Computed values

Formula & Space group & Case & Functional & Volume [Å³ per atom] \\
\hline
HfGeSi4O12 & C2 & at 6 GPa & PET-OMAD-S+D3(BJ) (machine-learned potential) & 11.0 \\